crystal; space group; case; functional; remark; result
cubic Y2O3; #206; F(O)–Zr(Y) center, charge +1, spin 1/2, on the Y site with 6 O at a mean 2.28 Å, about C1 symmetry, nucleus: Y with 6 O at 2.24 to 2.33 Å, 3.62 Å from the atom with the most spin; DD-PBE0 on HSE06 geometries; "hardly checked against measurements for such a metal; the isotropic part lacks core polarization"; "isotropic ⁸⁹Y hyperfine coupling a -2.08 MHz; axial ⁸⁹Y hyperfine coupling b (A∥ = a + 2b) -1.46 MHz"
hydroxylated α-Al2O3(0001), with 15.3 bridging OH per nm²; -; reaction O-H* + AlH3(NMe3) → O-AlH2(NMe3)* + H2 (first ligand exchange), 1.37 nm² cell; r2SCAN+rVV10; not checked against measurements; "adsorption energy before reaction (negative if bound) -1.17 eV; reaction energy (from the separated reactants to the separated products) -1.59 eV; reaction energy (from the separated reactants to the separated products, at the best site found) -1.87 eV; reaction energy (from the separated reactants to the adsorbed products, before desorption) -1.68 eV; desorption energy of the gaseous product 0.09 eV"
pristine (110) facet of rutile-phase GeO2; -; etch step SOCl2(g) → Cl (on 1 Ge) + SOCl (on 1 Ge and 1 O) (SOCl2 breaking its S-Cl bond), simulation cell of 1.07 nm²; transition-state theory on HSE06-D3(BJ)//r2SCAN+rVV10; "not checked against measurements; sensitive to the slab's thickness"; "log10 of the rate of crossing the barrier in s⁻¹ (from the gas at 1 Torr, per free site, 600 °C) 4.2; log10 of the rate constant of crossing the barrier in s⁻¹ (from the adsorbed state, 25 °C) 7.9; log10 of the rate constant of crossing the barrier in s⁻¹ (from the adsorbed state, 250 °C) 9.8; log10 of the rate constant of crossing the barrier in s⁻¹ (from the adsorbed state, 600 °C) 10.8"
V2N; P-31m; Mn migration by the interstitial mechanism; PBEsol on r2SCAN geometries; "not checked against measurements; a lower path may be missing"; "migration barrier (within the (001) plane) 1.32 eV; upper bound on the migration barrier (in all three dimensions) 1.79 eV; solution energy at the highest saddle (against bulk Mn) 5.04 eV"
beta-Si3N4; P63/m; P on Si's site next to P on Si's site, net spin 0 μB at charge 0 and 1 μB at charge -1; HISS; "it has rearranged away from the named sites; one charge is never the lowest (negative U); from an extrapolated curve; such values missed their lab check"; "relaxation energy (charge -1, from the geometry of charge 0) 1.84 eV; Huang Rhys factor (charge -1, from the geometry of charge 0) 45"
bare InAs (110) substrate; -; "surface As atom (bonded to 3 In, and to Hf of the adsorbate; 0.2 Å below the adsorbate-free surface's top heavy atom) beside the adsorbed product of the step Hf(NMe2)4 → Hf(NMe2)3* + NMe2*, adsorption density 0.64 nm⁻²"; PBEsol ΔSCF on r2SCAN+rVV10 geometries; "its lab check passed, but had no case like this; the product may have lower forms"; core-level As 3d5/2 binding-energy shift (relative to the substrate's own line) -0.04 eV
the reaction Rh(cod)(Cp)* → Rh(cyclo[CCH2CH2CHCHCH2CH2CH])(Cp)* + H* on Rh(211) precovered with 7.9 NH per nm²; -; 1.78 nm² cell, cod: 1,5-cyclooctadiene; rev-vdW-DF2; this method missed its lab check on clean surfaces' barriers; "activation barrier from the adsorbed reactant 1.36 eV; energy of the transition state relative to the gas-phase reactant 0.34 eV"
rutile (TiO2); -; Pd(Ti), charge -1, spin 1/2, about D2h symmetry, nucleus: Ti with 6 O at 1.88 to 2.01 Å, 2.91 Å from the atom with the most spin, mean of 2 alike; PBEsol on HSE06 geometries; -; net spin on the atom (in its Voronoi cell) 0.024 electrons